compound, case, method, remark, result
"amorphous Si3N4 film surface with NH2 and NH site densities of 4.3 and 4.3 nm⁻², respectively", "reaction RuCpEt(CO)2 → Ru(C5H5)Et(CO)* + CO (RuCpEt(CO)2 = dicarbonyl(cyclopentadienyl)(ethyl)ruthenium), 1.16 nm² cell", r2SCAN+rVV10, not checked against measurements; its edge-sharing tetrahedra may be unusually reactive; one patch of a glass that a learned potential made; the slab has a lower form, "reaction energy with the products still adsorbed, referenced to the separated reactants 0.47 eV; reaction energy including product desorption, relative to the separated reactants 0.75 eV; byproduct desorption energy, E_des 0.28 eV"
amorphous MoO3 with 4.1 OH/nm² (model of the native oxide on Mo), "reaction Mo(cht)(CO)3 → Mo(cht)(CO)2* + CO (Mo(cht)(CO)3 = tricarbonyl(cycloheptatriene)molybdenum), 1.46 nm² cell", rev-vdW-DF2//r2SCAN+rVV10, not checked against measurements; one patch of a glass that a learned potential made, "reaction energy including product desorption, relative to the separated reactants 0.17 eV"
reaction Ir(acac)* + H* → Ir* + Hacac* on Ir(111), "Hacac: acetylacetone (enol), acac: acetylacetonate", rev-vdW-DF2, this method puts whole depositions too far uphill, "surface reaction energy ΔE, each adsorbate in its own cell 0.63 eV"
reaction TiCpCl* → Ti(Cp)* + Cl* on Al-terminated Al3Ti(110), -, r2SCAN+rVV10//rev-vdW-DF2, this method puts whole depositions too far uphill, "surface reaction energy ΔE, each adsorbate in its own cell -0.07 eV"